First-principles data

## Pd2AsTe (space group P-6m2), (11-20) surface, thickness t = 9.9 Å
DFT (r2SCAN) results
remark: doubtful
DOS within ~0.2 eV of E_F: 0.495 states/eV per atom

## CaAu2Si2 (space group I4/mmm), neutral missing Au atom, supercell size: 25 atoms
DFT (r2SCAN) results
DOS within ~0.4 eV of E_F: 0.299 states/eV per atom

## Ni5In (space group Cmmm), (100) surface, thickness t = 7.3 Å
AM05 results
DOS within ~0.2 eV of E_F: 1.683 states/eV per atom
spin polarization near E_F: -55.05 %
maximum atom-resolved spin moment: 0.441 μ_B

## HgZnSeTe (space group P3m1), (11-20) surface, thickness t = 10.7 Å
MS1 results
E_vac − E_VBM: 5.16 eV

## Mg4AlSn (space group P4/mmm), neutral missing Sn atom, supercell size: 24 atoms
optB88-vdW results
DOS within ~0.4 eV of E_F: 0.386 states/eV per atom

## BaPt4In6 (space group P-6m2), neutral In on the Pt site (8-fold site), supercell size: 33 atoms
HSE03 results
DOS within ~0.4 eV of E_F: 0.310 states/eV per atom

## Rh4CoNi5 (space group C2/m), (100) surface, thickness t = 6.4 Å
DFT (PBEsol) results
γ_surf: 2.63 J/m2

## HfZn8 (space group I4/mmm)
DFT (r2SCAN) results
DOS within ~0.2 eV of E_F: 0.315 states/eV per atom

## Sn3Si4 (space group C2/m)
r2SCAN+SOC results
DOS within ~0.4 eV of E_F: 0.035 states/eV per atom

## Co2AlSi (space group Fm-3m), (110) surface, thickness t = 7.9 Å
DFT (r2SCAN) results
calculated VBM–CBM gap: 0.00 eV

## WMoSeTe3 (space group Pmn21), 2D slab, 1 layer thick
DFT-LDA results
remark: doubtful
E_vac − E_VBM: 5.30 eV

## Ca2Mn2P2N (space group C2/m)
DFT (r2SCAN) results
remark: without LO-TO splitting
highest phonon wavenumber at q = 0 (without LO–TO splitting): 794 cm^-1

## Mg2ZnN2 (space group I4/mmm)
GAM results
V/N: 12.5 Å3/atom

## RhNbO4 (space group P2/c), (001) surface, thickness t = 12.8 Å
vdW-DF-cx results
remark: doubtful: the gap is so narrow that the bands may be crossed or inverted
calculated lowest direct bandgap: 0.536 eV

## MgVSiO5 (space group Cc), neutral missing Mg atom, supercell size: 32 atoms
DFT (r2SCAN) results
avg. 1NN radial relaxation around the defect (+ outward, − inward): 0.175 Å
greatest distance moved by any host atom: 0.308 Å

## Ga3B2P5 (space group R3m), neutral missing B atom (site 2 of 2), supercell size: 30 atoms
DFT (r2SCAN) results
avg. 1NN radial relaxation around the defect (+ outward, − inward): -0.241 Å
greatest distance moved by any host atom: 1.589 Å

## TiSe (space group P-6m2), (11-20) surface, thickness t = 6.7 Å
r2SCAN+SOC results
remark: doubtful: it includes the strain energy of another functional's geometry
γ_surf: 1.23 J/m2

## AuIn2 (space group P31m), Pt substitutional on Au (site 1 of 2), on 1 of 9 sublattice sites
DFT (PBEsol) results
DOS within ~0.4 eV of E_F: 0.415 states/eV per atom

## Ru3RhAl4 (space group I4/mmm)
PET-OMAD-S (machine-learned potential) results
formation energy per atom: -0.77 eV per atom

## Ir3Ge (space group I4/mcm), Ru substitutional on Ir (12-fold site), doped with 16.7% ruthenium
DFT (r2SCAN) results
a: 5.252 Å
unit cell dimension c: 8.246 Å
mean distance between the dopant and its 12 nearest neighbours: 2.751 Å
per-atom volume change ΔV/V_0: -0.383 %

## In2PSb (space group Pm), neutral missing P atom (site 2 of 3), pure-element reservoirs, 24-atom supercell
r2SCAN+rVV10 results
defect formation enthalpy ΔH_f: 2.57 eV

## Lu3Sc3Al2N (space group Fmm2)
DFT (r2SCAN) results
isotropic aggregate V_S: 2.866 km/s
θ_D from elastic constants: 343.8 K

## Y4CSeS2 (space group P2/m), I substitutional on S (site 2 of 2), on 1 of 8 sublattice sites
PET-MAD-S 1.6 (machine-learned potential) results
ΔE_sub: 2.18 eV

## Pd2Si (space group Fm-3m), (311) surface, thickness t = 11.9 Å
HISS results
remark: doubtful: it includes the strain energy of another functional's geometry
γ_surf: 1.45 J/m2